vapor-phase ligand metathesis of TaH(CH$_3$)$_3$Cl with AlH$_3$ giving TaH$_2$(CH$_3$)$_3$ and AlH$_2$Cl by ωB97X-D3(BJ) → reaction entropy at 298 K and 1 bar 30.4 J/(mol K), zero-point contribution to the reaction enthalpy -2.5 kJ/mol
the gas-phase protolysis Mo(CH2CHCH2)Cp(CO)2 + HN(CH3)2 → Mo(N(CH3)2)Cp(CO)2 + CH3CHCH2 by ωB97X-D3(BJ) → reaction entropy at 298 K and 1 bar 17.9 J/(mol K), zero-point contribution to the reaction enthalpy -6.5 kJ/mol
gas-phase reaction LaCp2(NiPr2) → LaCp2 + NiPr2 by PBE0-D3(BJ) (remark: not checked against measurements) → reaction entropy at 298 K and 1 bar 215 J/(mol K)
gas-phase reaction NbF$_2$I$_3$ + HI → NbFI$_4$ + HF by ωB97X-D3(BJ) → reaction entropy at 298 K and 1 bar -3.7 J/(mol K), zero-point contribution to the reaction enthalpy 6.0 kJ/mol
the gas-phase protolysis Si(CH3)3(N(CH3)2) + CH3C(O)OH → Si(CH3)3(OC(CH3)(O)) + HN(CH3)2 by ωB97X-D3(BJ) → reaction entropy at 298 K and 1 bar -4.1 J/(mol K), zero-point contribution to the reaction enthalpy 1.3 kJ/mol
gas-phase reaction of the precursor Ru(cod)(CO)$_2$ with the co-reactant CH$_3$OH, giving RuH(CH$_3$O)(cod)(CO)$_2$ by oxidative addition, cod: 1,5-cyclooctadiene by ωB97X-D3(BJ) → reaction entropy at 298 K and 1 bar -177.6 J/(mol K), zero-point contribution to the reaction enthalpy 1.5 kJ/mol
vapor-phase ligand metathesis of AlH$_2$F with BH$_3$ giving AlH$_3$ and BH$_2$F by ωB97X-D3(BJ) → reaction entropy at 298 K and 1 bar 0.6 J/(mol K), zero-point contribution to the reaction enthalpy -1.3 kJ/mol
gas-phase protolysis of SiCl$_2$(CH$_3$)(N(CH$_3$)$_2$) by HCl to SiCl$_3$N(CH$_3$)$_2$ + CH$_4$ by ωB97X-D3(BJ) → reaction entropy at 298 K and 1 bar -8.5 J/(mol K), zero-point contribution to the reaction enthalpy 6.9 kJ/mol
gas-phase abstraction pathway from ScBr$_3$ + GeH$_3$ to ScBr$_2$ + GeH$_3$Br by ωB97X-D3(BJ) → reaction entropy at 298 K and 1 bar -3.7 J/(mol K), zero-point contribution to the reaction enthalpy 7.5 kJ/mol
the gas-phase silylation Nb(N(CH3)2)5 + Si2H6 → Nb(N(CH3)2)4(SiH3) + SiH3N(CH3)2 by ωB97X-D3(BJ) → reaction entropy at 298 K and 1 bar 37.8 J/(mol K), zero-point contribution to the reaction enthalpy 2.5 kJ/mol
gas-phase protolysis Sc(Me-amd)Cp2 + N2H4 → Sc(Me-amd)(NH2NH)Cp + CpH, Me-amd: N,N'-dimethylacetamidinate by ωB97X-D3(BJ) → reaction entropy at 298 K and 1 bar 12.0 J/(mol K), zero-point contribution to the reaction enthalpy -6.0 kJ/mol
gas-phase protolysis Ru(CH2CHCH2)2(cod) + N2H4 → Ru(CH2CHCH2)(NH2NH)(cod) + CH3CHCH2, cod: 1,5-cyclooctadiene by ωB97X-D3(BJ) → reaction entropy at 298 K and 1 bar 24.9 J/(mol K), zero-point contribution to the reaction enthalpy -4.8 kJ/mol
the gas-phase protolysis SiHCl2F + HF → SiHClF2 + HCl by ωB97X-D3(BJ) → reaction entropy at 298 K and 1 bar 1.2 J/(mol K), zero-point contribution to the reaction enthalpy -3.3 kJ/mol
gas-phase ligand exchange Al(CH3CH(CH3)O)(CH3)2 + GeH4 → AlH(CH3CH(CH3)O)(CH3) + GeH3CH3 by ωB97X-D3(BJ) → reaction entropy at 298 K and 1 bar -1.6 J/(mol K), zero-point contribution to the reaction enthalpy 2.7 kJ/mol
gas-phase reaction RhCl(CO)$_2$ + HBr → RhBr(CO)$_2$ + HCl by ωB97X-D3(BJ) → reaction entropy at 298 K and 1 bar -2.1 J/(mol K), zero-point contribution to the reaction enthalpy 0.8 kJ/mol
the gas-phase silylation Pt(MeCp)(CH3)3 + SiHCl3 → Pt(SiCl3)(MeCp)(CH3)2 + CH4 by ωB97X-D3(BJ) → reaction entropy at 298 K and 1 bar -35.0 J/(mol K), zero-point contribution to the reaction enthalpy 1.9 kJ/mol
abstraction reaction CH$_3$ + Zr(N(CH$_3$)$_2$)4 → Zr(CH$_3$NCH$_2$)(N(CH$_3$)$_2$)3 + CH$_4$ (gas phase) by ωB97X-D3(BJ) → reaction entropy at 298 K and 1 bar -7.5 J/(mol K), zero-point contribution to the reaction enthalpy 6.9 kJ/mol
gas-phase ligand exchange via proton transfer InCl₃ + (CH₃)₂NNH₂ → In(CH₃N(CH₃)NH)Cl₂ + HCl by ωB97X-D3(BJ) → reaction entropy at 298 K and 1 bar -16.2 J/(mol K), zero-point contribution to the reaction enthalpy -13.8 kJ/mol
gas-phase abstraction MoO2(acac)2 + CH3 → MoO2(CH3C(O)CHC(CH2)O)(acac) + CH4, acac: acetylacetonate by ωB97X-D3(BJ) → reaction entropy at 298 K and 1 bar -3.1 J/(mol K), zero-point contribution to the reaction enthalpy 4.5 kJ/mol
the gas-phase reaction Si(CH3)3(NHSi(CH3)3) + Si(NH2)(OSiH3)3 → Si(CH3)3(NH2) + Si(CH3)3(NHSi(OSiH3)3), second reactant: a molecular model of an amino group on oxide; surface modeled: silicon oxynitride by ωB97X-D3(BJ) → reaction entropy at 298 K and 1 bar -8.9 J/(mol K), zero-point contribution to the reaction enthalpy 0.0 kJ/mol
gas-phase reaction In(Me-amd) + H2O → In(OH) + HMe-amd, Me-amd: N,N'-dimethylacetamidinato by PBE0-D3(BJ) (remark: not checked against measurements) → reaction entropy at 298 K and 1 bar 20 J/(mol K)
the gas-phase abstraction Nb(CH3)3Cl2 + O → Nb(CH2)(CH3)2Cl2 + OH by ωB97X-D3(BJ) (remark: a species has a lower, rearranged form) → reaction entropy at 298 K and 1 bar 36.1 J/(mol K), zero-point contribution to the reaction enthalpy -12.0 kJ/mol
vapor-phase ligand metathesis of MoF$_5$ with SiH(CH$_3$)$_3$ giving MoHF$_4$ and SiF(CH$_3$)$_3$ by ωB97X-D3(BJ) → reaction entropy at 298 K and 1 bar -2.3 J/(mol K), zero-point contribution to the reaction enthalpy -0.2 kJ/mol
the gas-phase protolysis ScBr3 + HN(CH3)2 → Sc(N(CH3)2)Br2 + HBr by ωB97X-D3(BJ) → reaction entropy at 298 K and 1 bar -13.2 J/(mol K), zero-point contribution to the reaction enthalpy -14.6 kJ/mol